First-principles data

Hg on Ge's site in rutile GeO2 in P42/mnm (charge 0, spin 1, about D2h symmetry, nucleus: Ge with 6 O at 1.84 to 1.93 Å, 2.95 Å from the atom with the most spin, mean of 2 alike) was studied in DD-PBE0 on HSE06 geometries, where its ⁷³Ge quadrupolar coupling constant equals -28.0 MHz and its net unpaired spin inside the atomic Voronoi polyhedron equals -0.003 electrons.